| formula | symmetry | case | functional | remark | surface energy [J/m2] | experiment |
|---|---|---|---|---|---|---|
| Al3PdSr | I4mm | (1 0 0) slab, 10.8 Å thick | optB86b-vdW | doubtful: it includes the strain energy of another functional's geometry | 1.20 | - |
| PdSbSr | P-6m2 | (11-20) slab, 4.5 Å thick | PBEsol | - | 0.90 | - |
| CaCu2La2O6 | I4/mmm | (1 0 1) slab, 11.1 Å thick | HSEsol | doubtful: it includes the strain energy of another functional's geometry | 1.00 | - |
| AsMn2V | Fm-3m | (1 1 0) slab, 16.0 Å thick | PBEsol | doubtful | 2.22 | - |
| TaRu2 | I41/amd | (001) surface, 18.0 Å film | PET-OMat-S (machine-learned potential) | - | 2.53 | - |
| LaSiZn3 | I4mm | (1 0 0) slab, 8.3 Å thick | MACE-MPA-0 (machine-learned potential) | - | 1.02 | - |
| Ir4NiRh5 | P4/mmm | (1 1 0) slab, 5.7 Å thick | r2SCAN | - | 2.83 | - |
| OPoSr2 | P4/nmm | (0 0 1) slab, 9.5 Å thick | HISS | doubtful: it includes the strain energy of another functional's geometry | 0.25 | - |
| GeSe2Te3Y6 | C2/m | (0 1 0) slab, 18.6 Å thick | r2SCAN+SOC | doubtful: it includes the strain energy of another functional's geometry | 0.82 | - |
| Al4CdSSb4 | R3m | (11-20) slab, 8.7 Å thick | r2SCAN | - | 0.58 | - |
| Ba3Ga2Si4 | C2/m | (001) surface, 8.8 Å film | r2SCAN | - | 0.56 | - |
| BaGe3Sr | Cmcm | (0 0 1) slab, 4.2 Å thick | HSE06 | doubtful: it includes the strain energy of another functional's geometry | 0.58 | - |
| AgIn4 | I4/m | (100) surface, 6.9 Å film | PET-OMAD-S (machine-learned potential) | - | 0.41 | - |
| GeN2SiV4 | P-6m2 | (11-20) slab, 4.4 Å thick | HSE12s | doubtful: it includes the strain energy of another functional's geometry | 1.78 | - |
| RuSn4 | Ccce | (1 1 0) slab, 11.0 Å thick | optB86b-vdW | doubtful: it includes the strain energy of another functional's geometry | 0.91 | - |
| As3Ga5PSb | R3m | (11-20) slab, 8.1 Å thick | HSE06 | doubtful: it includes the strain energy of another functional's geometry | 0.59 | - |
| K2PRb | Fm-3m | (1 1 0) slab, 16.8 Å thick | MS1 | doubtful: it includes the strain energy of another functional's geometry | 0.27 | - |
| PtSbSe | Pmn2_1 | (1 0 0) slab, 10.2 Å thick | SCAN+rVV10 | doubtful: it includes the strain energy of another functional's geometry | 0.87 | - |
| Ca3Ir2Zn3 | Cmcm | (0 0 1) slab, 22.2 Å thick | HISS | doubtful: it includes the strain energy of another functional's geometry | 0.84 | - |
| Cr2NiS4 | C2/m | (0 0 1) slab, 15.4 Å thick | PBEsol | - | 1.38 | - |
| GeNb2Ni2Si | Pmc2_1 | (1 1 0) slab, 9.8 Å thick | vdW-DF-cx | doubtful: it includes the strain energy of another functional's geometry | 3.02 | - |
| Br4Cs2I2Sn | I4/mmm | (1 0 0) slab, 15.9 Å thick | HSE06 | - | 0.07 | - |
| Ag5Se | P-62m | (10-10) surface, 4.4 Å film | LDA | doubtful: it includes the strain energy of another functional's geometry | 1.24 | - |
| Nb3W2Mo2 | R-3m | (10-11) surface, 3.8 Å film | HISS | doubtful: it includes the strain energy of another functional's geometry | 3.56 | - |
| FrGaP | Immm | (100) surface, 7.7 Å film | HSE06 | doubtful: it includes the strain energy of another functional's geometry | 0.65 | - |
| Co3Fe4 | R-3m | (10-11) slab, 10.1 Å thick | r2SCAN+rVV10 | doubtful: it includes the strain energy of another functional's geometry | 3.28 | - |
| Ni5Al3 | Pbam | (100) surface, 7.4 Å film | MACE-MPA-0 (machine-learned potential) | - | 2.24 | - |
| C2Nb2Ta | R-3m | (11-20) slab, 7.8 Å thick | PET-OMat-S (machine-learned potential) | - | 2.96 | - |
| PuSb | Fm-3m | (1 1 0) slab, 10.9 Å thick | PBEsol+SOC | - | 1.20 | - |
| CuMn4S8 | F-43m | (0 0 1) slab, 4.6 Å thick | r2SCAN | not the ground state | 0.38 | - |
| Cr | Im-3m | (3 1 1) slab, 11.5 Å thick | LDA | doubtful: it includes the strain energy of another functional's geometry | 4.03 | Cr (Im-3m): mean surface energy 2.3 J/m² (solid-vapor, at the melting point) |
| Al4PAs2Sb | I-42m | (100) surface, 11.5 Å film | SG4 | - | 1.04 | - |